{"compound": "diamond (carbon)", "system": "substitutional Cd (Cd_{C}), charge -1, spin 1/2, about C3v symmetry, nucleus: C with 3 C at 1.48 to 1.50 Å and 1 Cd at 1.90 Å, 3.09 Å from the atom with the most spin, mean of 3 alike", "method": "HSE06", "smallest-magnitude principal value of the ¹³C hyperfine tensor [MHz]": -1.85, "intermediate-magnitude principal value of the ¹³C hyperfine tensor [MHz]": -2.40, "principal ¹³C hyperfine coupling constant of largest magnitude [MHz]": 17.5, "core polarisation term of the ¹³C isotropic HFCC [MHz]": -7.34}
{"compound": "4H-SiC", "space_group": "P63mc", "system": "S on C's site next to Ti on Si's site, 4H polytype, charge +1, spin 1/2, on the quasi-cubic site of C and the quasi-cubic site of Si, about Cs symmetry, nucleus: C with 4 Si at 1.87 to 1.89 Å, 4.05 Å from the atom with the most spin, mean of 2 alike", "method": "HSE06", "remark": "not fully relaxed", "smallest-magnitude principal value of the ¹³C hyperfine tensor [MHz]": 11.4, "intermediate-magnitude principal value of the ¹³C hyperfine tensor [MHz]": 11.6, "principal ¹³C hyperfine coupling constant of largest magnitude [MHz]": 14.4, "core polarisation term of the ¹³C isotropic HFCC [MHz]": -0.61}